We ran r²SCAN+rVV10 on Hf5HgF2 (P3m1) and found that its net spin moment is 0.0 Bohr magnetons per atom. We ran r²SCAN+rVV10 on Th₃U₂Pd₂Pt₁₃ (P4/mmm) (remark: the magnetic order is undecided) and found that its net spin moment is 0.2 Bohr magnetons per atom. We ran r²SCAN+U on Co₂MnFe₂SnO₈ (C2/m) and found that its net spin moment is 0.6 Bohr magnetons per atom. We ran r²SCAN+rVV10 on K2AgP (Cmcm) and found that its net spin moment is 0.0 Bohr magnetons per atom. We ran r²SCAN+rVV10 on CsAuS₃ (C2/m) and found that its net spin moment is 0.0 Bohr magnetons per atom. When Cs2TlBiBr6 (Fm-3m) is calculated with r²SCAN+rVV10, the net spin moment is 0.0 Bohr magnetons per atom. We ran r²SCAN+rVV10 on CsK₂Bi (F4̄3m) and found that its net spin moment is 0.0 Bohr magnetons per atom. When LiPbF₃ (R3̄c) is calculated with r²SCAN+rVV10, the net spin moment is 0.0 Bohr magnetons per atom. We ran r²SCAN+rVV10 on KGeCl₃ (P2₁2₁2₁) and found that its net spin moment is 0.0 Bohr magnetons per atom. When BaYFe₄O₈ (P1) is calculated with r²SCAN+U, the net spin moment is 0.1 Bohr magnetons per atom. We ran rev-vdW-DF2 on LiBiO₂ (P4mm) and found that its net spin moment is 0.0 Bohr magnetons per atom. We ran r²SCAN on Sr₂OI₂ (Ibam) and found that its net spin moment is 0.0 Bohr magnetons per atom. We ran r²SCAN on CePtAl4Ge2 (R-3m) and found that its net spin moment is 0.0 Bohr magnetons per atom. When TiPdSn (P6₃/mmc) is calculated with r²SCAN, the net spin moment is 0.0 Bohr magnetons per atom. When CuMgTeSe3 (P21) is calculated with r²SCAN, the net spin moment is 0.0 Bohr magnetons per atom. We ran r²SCAN on RaAg₂Si₂ (I4/mmm) and found that its net spin moment is 0.0 Bohr magnetons per atom.